Calculated properties

Compound; Symmetry; Method; Remark; Formation energy [eV per atom]
Pt3S3TeSe2; #8; HSE06+D3(BJ); -; -0.47
V-Co-Pd compound V12CoPd3; #202; mBEEF; doubtful: it includes the strain energy of another functional's geometry; -0.21
Nb-Ru-Cu-Al compound NbRu4CuAl4; #38; r2SCAN meta-GGA; -; -0.65
Sr3Al3SiGeNbO14; #143; MS-B86bl; doubtful: the cell isn't fully relaxed; -2.79